* alpha-Hf2O(PO4)2 [C2/m], (20-1) surface, ending in O over O and P: r2SCAN meta-GGA energy of occupied surface states above the valence band maximum 0.56 eV, average surface stress (fxx + fyy)/2 (positive in tension) 1.6 N/m